Simulation summary

Formula  System  Method  net spin within the atom's Voronoi cell [electrons]
m-hafnia  Nb_Hf-Lu_Hf associate, charge -1, spin 1/2, about C1 symmetry, nucleus: Lu with 7 O at 2.15 to 2.34 Å, part of the defect, 3.29 Å from the atom with the most spin  DD-PBE0 on HSE06 geometries  0.000